Calculated properties

Task: estimate the r2SCAN+rVV10 result for Pt_4 adsorbed on the (2×2) O(hcp)/Ru(0001) surface at 0.25 ML O coverage (most stable cluster geometry obtained, surface reaction not included) (remark: this method missed its lab check; a larger cell may hold a lower, longer shape; rests on an intact structure that is metastable against reacting with the surface; the slab's magnetism may be an artefact).
Answer: binding energy per atom against isolated adatoms (positive if bound) 0.37 eV, energy per atom relative to the bulk metal 0.85 eV, binding energy per atom against free atoms (positive if bound) 5.26 eV and energy to split into adsorbed clusters of 2 and 2 atoms 0.97 eV

Task: estimate the transition-state theory on RPBE//r2SCAN+rVV10 result for the reaction SiH2* → SiH* + H* (decomposition of an adsorbed fragment; the group's H moves to a surface Si atom that is two bonds from its site) bridging the two atoms of one dimer (Si and Si) on otherwise clean silicon (001) surface with 2×1 periodicity and a single germanium atom immediately below the reaction site (periodic surface cell, 2.36 nm²) (remark: r2SCAN+rVV10 missed its lab check on barriers; the path was followed in a higher electronic state).
Answer: log10 of the rate constant of crossing the barrier in s⁻¹ (400 °C) 5.9, log10 of the rate constant of crossing the barrier in s⁻¹ (600 °C) 7.6, log10 of the rate constant of crossing the barrier in s⁻¹ (800 °C) 8.6 and log10 of the rate constant of crossing the barrier in s⁻¹ (1000 °C) 9.3

Task: estimate the RPBE result for magnesium nickel phosphide (Mg2Ni3P) (No. 166) (remark: not checked against measurements).
Answer: electron-phonon coupling constant λ 0.363, transport electron-phonon coupling constant λ_tr (along a) 0.375, transport electron-phonon coupling constant λ_tr (along c) 0.460 and logarithmic average phonon energy ω_log 20.9 meV

Task: estimate the r2SCAN+rVV10 result for a substrate-free HfO2 film 6 cation layers thick, cut parallel to the (001) plane of the tetragonal P42/nmc crystal (planes indexed in a 3.6 Å × 3.6 Å × 5.2 Å cell, peroxide-type O adatom coverage of 2 per 25 Å² cell on each face) (remark: not checked against measurements; it may have no barrier to the lower form; only metastable).
Answer: surface energy (mean of both faces, relative to the crystal and free O2 at 0 K) 2.1 J/m2, energy relative to the bulk monoclinic (P21/c) phase and free O2 at 0 K 691.3 meV per cation, energy change from the bare film (per O added as a peroxide, taking up O2, negative if favorable) 0.283 eV, energy above the lowest structure found for this film 24 meV per cation, magnitude of the difference between its faces' vacuum levels 1.53 eV and change in ionisation energy from the bare film (from the bulk band edge, mean of both faces) 0.33 eV

Task: estimate the r2SCAN+rVV10 result for the etch step SF4(g) → F (on 1 Al) + SF3 (near the surface, with no covalent bond to it), where the SF3 is held as a cation (SF4 breaking its S-F bond) on adsorbate-free α-Al2O3(0001) (supercell cross-section 1.37 nm²) (remark: charges from the smooth valence density).
Answer: total Bader charge of the atoms that came from the gas (at the transition state) -0.22 e and total Bader charge of the atoms that came from the gas (with the products adsorbed) -0.20 e

Task: estimate the r2SCAN meta-GGA result for chromium on a lattice site in fcc metallic rhodium (remark: the same calculation in PBEsol missed its lab check).
Answer: isotropic principal value of the elastic dipole (positive if it expands the crystal) -1.2 eV

Task: estimate the ωB97M-V/SMD//B3LYP-D4 with 12 explicit outer waters result for the aqueous equilibrium [Sn(H2O)6]⁴⁺ + Cl⁻ ⇌ [SnCl(H2O)5]³⁺ + H2O (remark: this method missed its lab check; the method's mean absolute error on like measurements is 1.8 log units).
Answer: log10 of the binding constant at 25 °C 4.9 and standard Gibbs energy of reaction at 25 °C -27.8 kJ/mol

Q: What does a mean-field microkinetic model on r2SCAN+rVV10//rev-vdW-DF2 (worse than guessing on published processes) give for thermal Mo ALD on Mo(111) with Mo((CH3)3CN)2(N(CH3)2)2 as the precursor and then O3 as the co-reactant (doses: 10 Pa for 2 s then 100 Pa for 10 s, with 5 s purges) (remark: this model missed its lab check; the model has no sink for the precursor's carbon, so any that stays limits growth; saturation is unsure, as dense layers rebuild the surface; no growth of Mo, with solid MoO2 favoured; that may be false, as this functional puts deposition too far uphill)?
A: The net Mo growth per cycle (100 °C) is 0.00 atoms/nm², the net Mo growth per cycle (200 °C) is 0.00 atoms/nm², the net Mo growth per cycle (300 °C) is 0.00 atoms/nm² and the net Mo growth per cycle (400 °C) is 0.00 atoms/nm².

Q: What does r2SCAN+rVV10 give for the reaction O-H* + HfCp2Cl2 → O-Hf(C5H5)Cl2* + CpH (HfCp2Cl2 = dichlorobis(cyclopentadienyl)hafnium) on β-Si3N4(0001) with 6.0 OH/nm² and 6.0 NH/nm² (simulation cell cross-section 1.50 nm²) (remark: this method missed its lab check on barriers; the slab has a lower form)?
A: The activation barrier (from the adsorbed state) is 1.65 eV and the transition-state energy (relative to the separated reactants) is 0.86 eV.

Task: estimate the r2SCAN meta-GGA result for tellurium-doped germanium (Fd-3m) with a substitutional dopant concentration of 6.8×10²⁰ cm⁻³ (1.56 at.%) (non-SOC calculation, ordered array of neutral impurities, host at its undoped r2SCAN lattice constants, conduction band edge defined at L) (remark: not checked against measurements; the sampled k-points may miss some valleys).
Answer: Fermi level above the conduction band edge (undoped host with as many electrons in jellium) 0.526 eV

Q: What does DFT (PBEsol) give for B at the coincidence interface of Cu(111) with N-terminated TiN(111) (one solute atom per 0.66 nm², matched at 4:3 surface cells, rotated by 30°, TiN strained by -2.4% and -2.4%) (remark: not checked against measurements; an idealized interface, with no sites tried inside the TiN)?
A: The segregation energy from an interstitial site in bulk Cu (negative if bound) (most stable site) is -1.76 eV.

Task: estimate the r2SCAN meta-GGA result for silicon at the zirconium position in monoclinic zirconium oxide (No. 14) (net charge 0 e) (remark: such values missed their lab check).
Answer: initial-state O 1s binding-energy shift from the perfect crystal (one atom 3.5 Å from the defect's centre) 0.08 eV and initial-state O 1s binding-energy shift from the perfect crystal (one atom 3.7 Å from the defect's centre) 0.14 eV